Computed values

## Ta3Zr2CN4 (P3m1)
BEEF-vdW results
average volume per atom: 11.7 Å³/atom

## GaAl$_{5}$P$_{4}$As$_{2}$ (Cm), (001) plane strained biaxially by -2%
HSE06@PBE results
computed bandgap: 2.12 eV